Computed values

We ran hybrid DFT (HSE06) on Rb2Al4SnTe8 in C2 and found that its calculated E$_{g}$^dir is 2.34 eV and its calculated SOC-corrected band gap is 1.94 eV. When cubic Fe$_{8}$Co$_{7}$Ni in Pm$\bar{3}$m, no. 221 (transition: Curie) is calculated with r2SCAN linear response, Monte Carlo, the linear-response Curie temperature T$_{C}$ is 2275 K. We ran DFT (r2SCAN) on Pd3S in Cmcm and found that its rigidity modulus is 42 GPa and its E is 114 GPa. We ran DFT (r2SCAN) on tetragonal Ti$_{5}$SiSb$_{2}$ in I4/mcm, no. 140 and found that its volume per atom is 17 Å³/atom. When orthorhombic NaLi$_{3}$CuAgSb$_{2}$ in Pmm2, no. 25 is calculated with Meep, on r2SCAN+rVV10 with the gap of HSE06, the ER of the wire-grid polarizer (WGP) at 365 nm is 52.4 dB and the wire-grid polarizer transmittance at 365 nm is 58 %. When ScTiAu4 in P4/mmm is calculated with DFT (r2SCAN), the D$_{calc}$ is 13.89 g/cm³, the energy relative to competing phases is 6 meV atom⁻¹, the cohesive energy per atom is 4.41 eV per atom and the Fermi-level density of states is 0.34 per eV per atom. We ran r2SCAN+rVV10 on monoclinic Bi$_{2}$O$_{3}$(10$\bar{1}$) and found that its surface formation energy is 0.6 J/m^2. When trigonal ZnTiN$_{2}$ in P3m1, no. 156 is calculated with DFT (r2SCAN), the E$_{form}$ is -1.0 eV per atom.